{"formula": "Ta12Ca7BaO38", "sg": "R3", "case": "(10-14)-oriented surface", "xc": "r2SCAN meta-GGA", "surface energy σ [J m-2]": 0.94}
{"formula": "HgNaGe", "sg": "P2_1/c", "case": "(010)-oriented surface", "xc": "DFT-LDA", "surface energy σ [J m-2]": 0.58}
{"formula": "Ga8CuSc2", "sg": "P4/mmm", "case": "(112)-oriented surface", "xc": "r2SCAN meta-GGA", "surface energy σ [J m-2]": 0.87}
{"formula": "Cd2MgTeSe2", "sg": "Cmc2_1", "case": "(110)-oriented surface", "xc": "r2SCAN+rVV10", "surface energy σ [J m-2]": 0.43}
{"formula": "Pb2SrO3", "sg": "Pnma", "case": "(011)-oriented surface", "xc": "r2SCAN meta-GGA", "surface energy σ [J m-2]": 0.41}
{"formula": "Hf5Ge3", "sg": "P63/mcm", "case": "(10-10) surface", "xc": "r2SCAN meta-GGA", "surface energy σ [J m-2]": 1.92}
{"formula": "AgCu16Mg8Ge7Te32", "sg": "I-42m", "case": "(001) surface", "xc": "r2SCAN+rVV10", "surface energy σ [J m-2]": 0.52}
{"formula": "AgSbTeO6", "sg": "P-31c", "case": "(0001) surface", "xc": "r2SCAN meta-GGA", "surface energy σ [J m-2]": 0.35}
{"formula": "orthorhombic InLiSe2", "case": "(011)-oriented surface", "xc": "r2SCAN+rVV10", "surface energy σ [J m-2]": 0.57}
{"formula": "PbNi2Lu4Ge4", "sg": "C2/m", "case": "(60-1)-oriented surface, no spin", "xc": "r2SCAN meta-GGA", "surface energy σ [J m-2]": 1.09}
{"formula": "NbTi3C2", "sg": "R-3m", "case": "(01-15)-oriented surface", "xc": "r2SCAN meta-GGA", "surface energy σ [J m-2]": 2.25}
{"formula": "Ni7Hf2", "sg": "C2/m", "case": "(20-1)-oriented surface, no spin", "xc": "r2SCAN meta-GGA", "surface energy σ [J m-2]": 2.38}
{"formula": "AlV3C2", "sg": "P6_3/mmc", "case": "(10-10)-oriented surface", "xc": "r2SCAN meta-GGA", "surface energy σ [J m-2]": 2.20}
{"formula": "AlGaCu2Se4", "sg": "I-4", "case": "(100)-oriented surface", "xc": "r2SCAN meta-GGA", "surface energy σ [J m-2]": 0.80}
{"formula": "WZr5Ba24O36", "sg": "P-3", "case": "(210)-oriented surface", "xc": "r2SCAN meta-GGA", "surface energy σ [J m-2]": 0.62}
{"formula": "orthorhombic Cr7C3", "case": "(102)-oriented surface, no spin", "xc": "DFT (PBEsol)", "surface energy σ [J m-2]": 3.40}
{"formula": "Ta4MoC4", "sg": "I4/m", "case": "(001) surface", "xc": "DFT (PBEsol)", "surface energy σ [J m-2]": 2.22}
{"formula": "Nb3Ta2", "sg": "I4/mmm", "case": "(110)-oriented surface", "xc": "r2SCAN meta-GGA", "surface energy σ [J m-2]": 2.34}
{"formula": "Mn3Hf2Ge", "sg": "P6_3/mmc", "case": "(21-30)-oriented surface", "xc": "r2SCAN meta-GGA", "surface energy σ [J m-2]": 1.94}
{"formula": "Sc6GeS5", "sg": "C2/m", "case": "(131)-oriented surface", "xc": "r2SCAN meta-GGA", "surface energy σ [J m-2]": 0.67}
{"formula": "Ti3Sc5N8", "sg": "R-3m", "case": "(01-12)-oriented surface", "xc": "r2SCAN meta-GGA", "surface energy σ [J m-2]": 1.42}
{"formula": "RbZn4As3", "sg": "P4/mmm", "case": "(001) surface", "xc": "r2SCAN meta-GGA", "surface energy σ [J m-2]": 0.28}
{"formula": "Ca3La4O9", "sg": "Cc", "case": "(20-3) surface", "xc": "r2SCAN meta-GGA", "surface energy σ [J m-2]": 1.02}
{"formula": "Pd2Se", "sg": "Pnma", "case": "(111)-oriented surface", "xc": "r2SCAN+rVV10", "surface energy σ [J m-2]": 0.84}
{"formula": "SnBeK2Te4", "sg": "I-42m", "case": "(110)-oriented surface", "xc": "r2SCAN+rVV10", "remark": "may be polar", "surface energy σ [J m-2]": 0.66}
{"formula": "Pt3Ac4Te", "sg": "P6_3/mmc", "case": "(10-16)-oriented surface", "xc": "r2SCAN meta-GGA", "surface energy σ [J m-2]": 0.81}
{"formula": "pyrite-type PtSb2", "case": "(111)-oriented surface", "xc": "r2SCAN meta-GGA", "surface energy σ [J m-2]": 1.11}
{"formula": "HfSnNb2P6O24", "sg": "R3", "case": "(01-12)-oriented surface", "xc": "r2SCAN meta-GGA", "remark": "may be polar", "surface energy σ [J m-2]": 1.00}
{"formula": "Nb3N", "sg": "Pnma", "case": "(100) surface", "xc": "DFT-LDA", "surface energy σ [J m-2]": 2.72}
{"formula": "In3Te2Se2", "sg": "C2/m", "case": "(201)-oriented surface", "xc": "r2SCAN+rVV10", "surface energy σ [J m-2]": 0.36}
{"formula": "GaMg2SbN4", "sg": "Pmn2_1", "case": "(110)-oriented surface", "xc": "r2SCAN meta-GGA", "surface energy σ [J m-2]": 1.44}
{"formula": "Ni16GeP5", "sg": "P-1", "case": "(1-30)-oriented surface, no spin", "xc": "r2SCAN meta-GGA", "surface energy σ [J m-2]": 1.77}